Ti7MoC4 [R3m], neutral Ti vacancy (site 2 of 3), 24-atom cell by LDA -> DOS near EF (about ±0.4 eV) 0.607 states/eV per atom
LaTi₃O₇ [P2₁/m], O-site Cl (Cl_O) (site 5 of 7), 1 out of 28 by r²SCAN (remark: doubtful: a missing or small moment may come from starting with too little spin, or none) -> substitutional energy 4.2 eV
(010) TaMn₂B₄ surface [Immm], 4.7-Å-thick slab by PBEsol -> average nearest-neighbour interatomic distance 1.946 Å, geometric slab thickness excluding atomic radii 3.122 Å, shortest interatomic distance 1.759 Å
CoNi₂ [Immm] by PBEsol -> lowest ω_opt(Γ) (< 0 if imaginary) 190.1 cm-1
Sc₅PdNi₄ [P4/mmm], neutral vacancy on the Ni sublattice (V_Ni) (site 2 of 2), calculated in a cell of 40 atoms by r²SCAN -> average outward relaxation of the first-neighbor shell around the defect -0.022 Å, maximum host-atom displacement 0.085 Å
(001) B19 VPt surface [Pmma], 19.0-Å-thick slab by optB86b-vdW -> DOS near EF (about ±0.2 eV) 1.126 states/eV per atom
Zr₃Ti₃SiAs₂ [P6̄2m] by PBEsol -> lowest ω_opt(Γ) (< 0 if imaginary) 144.9 cm-1
K2PtI6 [P4/mnc], Te substituting for I (5-fold site), 1 in 24 by PBEsol (remark: doubtful) -> mean dopant–nearest-neighbour distance 2.644 Å